When the band of the antisymmetric deformation of CH3 bonded to O (6 modes per cell) at the reacting site before the step O-Hf(OMe)3* → O-HfH(OMe)2* + H2C=O (earlier: Hf(OMe)4 monomer binds at O-H and loses OMe as MeOH) on Q³ α-cristobalite SiO2(101) surface (4.9 SiOH nm⁻²) (cell area 1.6 nm²) is calculated with PBEsol (remark: not checked against measurements; rough, from few k-points), the infrared intensity per cell, sum of the two in-plane polarizations is 20 km/mol.